formula; system; theory; remark; n-type SBH modulation by the interfacial dopant, relative to the undoped contact [eV]
Si in place of In at the interface of Au(001) on InP(001); 1.43×10¹⁴ per cm²; HSE06; "a nearly equal site gives another shift; the Fermi level reaches a band edge; an idealized interface; the same calculation in r2SCAN failed its lab check on Si and Ge"; -0.58
Sn_Si at the MoSi2(110)/Si(111) interface; 1.95×10¹⁴ per cm²; HSE06; "a nearly equal site gives another shift; an idealized interface; the same calculation in r2SCAN failed its lab check"; -0.07
W_Ti substitutional defect at the interface between Ti5Si3(0001) and Si(111); 1.95×10¹⁴ per cm²; r2SCAN; "an idealized interface; this method failed its lab check"; -0.03
interstitial O at the type-A CoSi2(111)/Si(111) interface; 0.65×10¹⁴ per cm²; r2SCAN; "an idealized interface; this method failed its lab check"; -0.04
Sb in place of Ge at the interface of NiGe(101) on Ge(111); 1.79×10¹⁴ per cm²; r2SCAN; "an idealized interface; this method failed its lab check"; 0.05
GaAs(001) contacted by Au(001), with hydrogen in an interstitial site at the interface; 1.56×10¹⁴ per cm²; HSE06; "a coarse k-mesh; a lone dopant may differ; an idealized interface; the same calculation in r2SCAN failed its lab check on Si and Ge"; -0.07
P_Ge at the Y3Ge5(0001)/Ge(111) interface; 1.2×10¹⁴ per cm²; HSE06; "the Fermi level reaches a band edge; a coarse k-mesh; an idealized interface; the same calculation in r2SCAN failed its lab check"; -0.07
Se in place of Si at the interface of NiSi(100) on Si(111); 1.3×10¹⁴ per cm²; r2SCAN; "an idealized interface; this method failed its lab check"; 0.00
TiN(111)/4H-SiC(0001) interface with B substituted for Si; 3.05×10¹⁴ per cm²; HSE06; "an idealized interface; the same calculation in r2SCAN failed its lab check on Si and Ge"; 1.06
Sb_Si at the Sc3Si5(11-20)/Si(001) interface; 1.12×10¹⁴ per cm²; r2SCAN; "the Fermi level reaches a band edge; an idealized interface; this method failed its lab check"; -0.03
Te in place of Ge at the interface of NiGe(010) on Ge(001); 1.55×10¹⁴ per cm²; HSE06; "a coarse k-mesh; a lone dopant may differ; an idealized interface; the same calculation in r2SCAN failed its lab check"; -0.34
Si impurity at the Ga site of the NiAl(001)/GaAs(001) heterointerface; 0.78×10¹⁴ per cm²; r2SCAN; "an idealized interface; this method failed its lab check on Si and Ge"; -0.22
Al in place of Si at the interface of C49-TiSi2(021) on Si(110); 0.6×10¹⁴ per cm²; r2SCAN; "an idealized interface; this method failed its lab check"; 0.05
substitutional Zn on the Ga site at the Pt(001)/GaAs(001) interface; 1.56×10¹⁴ per cm²; r2SCAN; "an idealized interface; this method failed its lab check on Si and Ge"; 0.29
interstitial Cu at the NiGe(001)/Ge(001) interface; 1.03×10¹⁴ per cm²; HSE06; "another sort of site lies lower; the Fermi level reaches a band edge; a coarse k-mesh; an idealized interface; the same calculation in r2SCAN failed its lab check"; -0.05
Pt_Ti at the C49-TiSi2(010)/Si(001) interface; 1.69×10¹⁴ per cm²; r2SCAN; "another sort of site lies lower; an idealized interface; this method failed its lab check"; 0.15
Te_Si at the MoSi2(110)/Si(111) interface; 1.95×10¹⁴ per cm²; r2SCAN; "a lone dopant may differ; an idealized interface; this method failed its lab check"; -0.11
chlorine on an interstitial interface site of a NiSi(212) film on Si(001); 1.69×10¹⁴ per cm²; HSE06; "another sort of site lies lower; an idealized interface; the same calculation in r2SCAN failed its lab check"; -0.25
NiSi2(001)/Si(001) interface with Bi substituted for Si; 1.69×10¹⁴ per cm²; HSE06; "the Fermi level reaches a band edge; an idealized interface; the same calculation in r2SCAN failed its lab check"; -0.35
Te impurity at the As site of the NiAl(001)/GaAs(001) heterointerface; 1.56×10¹⁴ per cm²; r2SCAN; "a lone dopant may differ; an idealized interface; this method failed its lab check on Si and Ge"; -0.23
H interstitial at the CoSi2(001)/Si(001) interface with half an atomic plane of Co; 0.84×10¹⁴ per cm²; r2SCAN; "an idealized interface; this method failed its lab check"; -0.03
Sn_Ge at the NiGe(010)/Ge(001) interface; 0.78×10¹⁴ per cm²; r2SCAN; "the Fermi level reaches a band edge; an idealized interface; this method failed its lab check"; -0.01
Zr_Ga at the Pt(110)/β-Ga2O3(100) interface; 0.94×10¹⁴ per cm²; r2SCAN; "an idealized interface; this method failed its lab check on Si and Ge"; -0.03
Si-site Ge at the interface of TiSi2(311) (C54 structure) with silicon (111); 1.3×10¹⁴ per cm²; HSE06; "an idealized interface; the same calculation in r2SCAN failed its lab check"; -0.01
substitutional Te on the N site at the TiN(111)/GaN(10-10) interface; 3.03×10¹⁴ per cm²; HSE06; "includes band bending; a lone dopant may differ; an idealized interface; the same calculation in r2SCAN failed its lab check on Si and Ge"; -0.37
Al in place of Ge at the interface of NiGe(212) on Ge(001); 1.55×10¹⁴ per cm²; r2SCAN; "the Fermi level reaches a band edge; an idealized interface; this method failed its lab check"; 0.01
Te impurity at the P site of the TiN(001)/InP(001) heterointerface; 1.43×10¹⁴ per cm²; r2SCAN; "the Fermi level reaches a band edge; a lone dopant may differ; an idealized interface; this method failed its lab check on Si and Ge"; 0.27
Sb_Si at the MoSi2(001)/Si(110) interface; 1.59×10¹⁴ per cm²; r2SCAN; "an idealized interface; this method failed its lab check"; -0.17
Sb-doped CoSi2/Si(001) interface, 7-fold model (Sb on Si site); 0.84×10¹⁴ per cm²; r2SCAN; "a nearly equal site gives another shift; an idealized interface; this method failed its lab check"; -0.04
S_Si at the Ti5Si3(10-11)/Si(001) interface; 1.69×10¹⁴ per cm²; HSE06; "another sort of site lies lower; a lone dopant may differ; an idealized interface; the same calculation in r2SCAN failed its lab check"; 0.03
In substituting for Ge or Si at the PtSi(110)/Si0.5Ge0.5(111) interface; 0.63×10¹⁴ per cm²; r2SCAN; "the Fermi level reaches a band edge; an idealized interface; this method failed its lab check"; -0.01
B_Si at the A-type NiSi2/Si(111) interface; 1.95×10¹⁴ per cm²; HSE06; "the Fermi level reaches a band edge; a lone dopant may differ; an idealized interface; the same calculation in r2SCAN failed its lab check"; 0.42